Calculated properties

Within r2SCAN+rVV10, the reaction [C5H9O2]* + Hf(NMe2)4 → NMe2* + [C5H9O2]Hf(NMe2)3* (Hf(NMe2)4 = tetrakis(dimethylamido)hafnium) at a full inhibitor layer of pivalic acid (bound by tBuCOOH → C5H9O2* + ½ H2; 3.8 per nm²), less one molecule per cell, on clean (0001) surface of ruthenium (1.57 nm² cell) is found to have a dTS(Hf–O), reacting atoms of 2.13 Å, a dTS(Hf–N), reacting atoms of 2.42 Å and a dTS(N–Ru), reacting atoms of 2.92 Å.

The reaction [CH3O3S]* + HfCl4 → Cl* + [CH3O3S]HfCl3* at a full inhibitor layer of methanesulfonic acid (bound by MeSO3H → CH3SO3* + ½ H2; 6.1 per nm²) on clean (110) surface of tungsten (1.48 nm² cell) was studied in r2SCAN+rVV10, where its dTS(Hf–O), reacting atoms equals 1.98 Å, its dTS(Hf–Cl), reacting atoms equals 3.17 Å and its dTS(Cl–W), reacting atoms equals 3.73 Å.

Within r2SCAN+rVV10, the reaction HfCl4 → HfCl3* + Cl* at a full inhibitor layer of butylphosphonic acid (bound by BuPO3H2 + OH* → PC4H10O3* + H2O; 3.3 per nm²) on a-HfO2 (6.7 OH/nm²) (1.19 nm² cell) (remark: one patch of a glass that a learned potential made) is found to have a dTS(Hf–O), reacting atoms of 2.18 Å, a transition-state Cl-Hf distance of the reacting pairs, shorter of the two of 2.87 Å and a longer forming-or-breaking Cl-Hf distance at the TS of 3.01 Å.

The reaction [C2H3O2]* + Hf(MeCp)2Me2 → Me* + [C2H3O2]Hf(MeCp)2Me (Hf(MeCp)2Me2 = dimethylbis(methylcyclopentadienyl)hafnium) at a full inhibitor layer of acetic acid (bound by AcOH + OH* → C2H3O2* + H2O; 3.4 per nm²) on a-SiO2 (4.1 OH/nm²) (1.45 nm² cell) was studied in r2SCAN+rVV10 (remark: an unconfirmed saddle; one patch of a glass that a learned potential made; the slab has a lower form), where its dTS(Hf–O), reacting atoms equals 2.35 Å, its dTS(C–Si), reacting atoms equals 1.87 Å, its dTS(Hf–C), reacting atoms equals 2.67 Å and its dTS(O–Si), reacting atoms equals 2.21 Å.

Within r2SCAN+rVV10, the reaction Hf(OtBu)4 → Hf(OtBu)3* + OtBu* (Hf(OtBu)4 = tetrakis(tert-butoxo)hafnium) at a full inhibitor layer of ethanol (bound by EtOH → C2H5O* + ½ H2; 4.7 per nm²) on clean (111) surface of copper (1.48 nm² cell) (remark: the inhibitors move aside, over an unknown barrier) is found to have a dTS(Hf–O), reacting atoms of 3.27 Å and a dTS(O–Cu), reacting atoms of 3.18 Å.

The reaction [C2H3O2]* + Hf(OtBu)4 → OtBu* + [C2H3O2]Hf(OtBu)3 (Hf(OtBu)4 = tetrakis(tert-butoxo)hafnium) at a full inhibitor layer of acetic acid (bound by AcOH + NH2* → C2H3O2* + NH3; 4.3 per nm²), less one molecule per cell, on a-Si3N4 slab terminated by NH2 (4.3 nm⁻²) and NH (4.3 nm⁻²) (1.16 nm² cell) was studied in r2SCAN+rVV10 (remark: an unconfirmed saddle; one patch of a glass that a learned potential made; the slab has a lower form), where its transition-state Hf-O distance of the reacting pairs, shorter of the two equals 2.20 Å, its longer forming-or-breaking Hf-O distance at the TS equals 3.06 Å, its transition-state O-Si distance of the reacting pairs, shorter of the two equals 1.83 Å and its longer forming-or-breaking O-Si distance at the TS equals 2.46 Å.